r²SCAN molecular dynamics gives one impact of a neutral 25 eV Ar atom on H-covered Si(111) with one H adsorbed on each first-layer Si atom (polar angle 0°, aim 0.1 Å from highest Si, trajectory clearing H at 1.5 Å above the top by 0.10 Å and Si at the top by 0.10 Å, T_slab = 0 K) (remark: not checked against measurements; one trajectory, not a mean) a number of bonds of the slab remaining broken among retained atoms, after relaxation of 3 and a newly formed bond count in the slab among the atoms that remain, after relaxation of 7.